First-principles data

formula, system, method, remark, result
α-cristobalite SiO2(101) with 4.9 single silanols per nm², "reaction O-SiMe2(NMe2)* + iPrOH → O-SiMe2(OiPr)* + HNMe2 (co-reactant's ligand exchange; following O-H* + SiMe2(NMe2)2 → O-SiMe2(NMe2)* + HNMe2; the grafted Si is bonded to one O of the surface), 1.63 nm² cell", RPBE//r2SCAN+rVV10, not checked against measurements, "pre-reaction adsorption energy, negative when bound -0.19 eV; reaction energy after desorption of the gaseous product, relative to the separated reactants -0.54 eV; energy of reaction from isolated reactants to isolated products, at the best site identified -0.41 eV; product-complex energy relative to the separated reactants (products adsorbed, not yet desorbed) -0.28 eV; energy of desorption of the gaseous product -0.26 eV"
"Si(111), with one H on each top Si atom", "etch step H(g) → H (on the site's own Si), with the surface's Si-Si (the named bond) parted, which frees SiH2(OH)2 (the first reaction of H• near the Si-Si back bond of (*Si)SiH(OH)2), 1.15 nm² cell", HSE06-D3(BJ)//r2SCAN+rVV10 with a CCSD(T) cluster correction, not checked against measurements, binding energy of the reactant on the surface before reaction (negative if bound) 0.10 eV